We ran a test of r2SCAN+U's magnetic order (no splitting calculated) on orthorhombic MnCeBa2O5 (Cmc2_1) (remark: not an altermagnet) and found that its mean altermagnetic splitting in HSE06 is 0.000 eV.

We ran a test of r2SCAN+rVV10's magnetic order (no splitting calculated) on monoclinic Pt2CuCa7O12 (C2) (remark: not an altermagnet) and found that its mean altermagnetic splitting in HSE06 is 0.000 eV.

When orthorhombic MnCeH4 (Cmcm) is calculated with a test of r2SCAN's magnetic order (no splitting calculated) (remark: not an altermagnet), the mean altermagnetic splitting in HSE06 is 0.000 eV.

We ran a test of r2SCAN's magnetic order (no splitting calculated) on Mn2In2O7 (Fd-3m) (remark: not an altermagnet) and found that its mean altermagnetic splitting in HSE06 is 0.000 eV.

We ran HSE on FeSbO3 (Pnma) and found that its mean altermagnetic splitting in HSE06 is 0.0448 eV.

We ran a test of r2SCAN+U's magnetic order (no splitting calculated) on La11V12O36 (P1) (remark: not an altermagnet) and found that its mean altermagnetic splitting in HSE06 is 0.000 eV.

We ran a test of r2SCAN+rVV10's magnetic order (no splitting calculated) on monoclinic (NH4)2Cu(C2O4)2 (P2_1/c) (remark: not an altermagnet) and found that its mean altermagnetic splitting in HSE06 is 0.000 eV.

When cubic MnLa2H6 (Fm-3m) is calculated with a test of r2SCAN's magnetic order (no splitting calculated) (remark: not an altermagnet), the mean altermagnetic splitting in HSE06 is 0.000 eV.

We ran a test of r2SCAN+U's magnetic order (no splitting calculated) on monoclinic VAlCe2O6 (P2_1/c) (remark: not an altermagnet) and found that its mean altermagnetic splitting in HSE06 is 0.000 eV.

When cavoite (V3CaO7) is calculated with HSE, the mean altermagnetic splitting in HSE06 is 0.001 eV.

We ran HSE on Zr2Gd2O7 pyrochlore and found that its mean altermagnetic splitting in HSE06 is 0.0203 eV.